At the transition-state theory on rev-vdW-DF2//r²SCAN+rVV10 level, tetrakis(dimethylamido)zirconium adsorbed on methylated amorphous SiO₂ with 2.8 Si-CH₃/nm² and 1.4 OH/nm² (model of SiOCH) (1.45 nm² cell, gas at 10 Pa) (remark: not checked against measurements; one patch of a glass that a learned potential made; the slab may have a lower form) shows a log₁₀ of the equilibrium fractional surface coverage of the undissociated molecule at 250 °C, reactions excluded of -9.5.

At the transition-state theory on optB88-vdW//r²SCAN+rVV10 level, (cyclopentadienyl)tris(dimethylamido)hafnium adsorbed on a full inhibitor layer of CF3COOH (bound by CF3COOH → C2O2F3* + ½ H2; 6.1 per nm²) on bare copper(111) (1.48 nm² cell, gas at 10 Pa) (remark: not checked against measurements; the adsorbed precursor is ionized, so this holds only at about one per cell; with estimated vibrations) shows a log₁₀ of the equilibrium fractional surface coverage of the undissociated molecule at 250 °C, reactions excluded of -3.1.

At the transition-state theory on r²SCAN+rVV10 level, (benzene)(1,3-cyclohexadiene)ruthenium adsorbed on a full inhibitor layer of acetylacetone (enol) (bound by Hacac → C5H7O2* + ½ H2; 2.5 per nm²), less one molecule per cell, on bare ruthenium(0001) (1.57 nm² cell, gas at 10 Pa) (remark: not checked against measurements; with estimated vibrations) shows a log₁₀ of the equilibrium fractional surface coverage of the undissociated molecule at 250 °C, reactions excluded of -5.3.

At the transition-state theory on optB88-vdW//r²SCAN+rVV10 level, tetrakis(dimethylamido)hafnium adsorbed on a full inhibitor layer of aniline (bound by aniline + OH* → C6H6N* + H2O; 4.5 per nm²), less one molecule per cell, on a-Al₂O₃ (7.2 OH/nm²) (1.11 nm² cell, gas at 10 Pa) (remark: not checked against measurements; one patch of a glass that a learned potential made; the slab has a lower form; with estimated vibrations) shows a log₁₀ of the equilibrium fractional surface coverage of the undissociated molecule at 250 °C, reactions excluded of -6.5.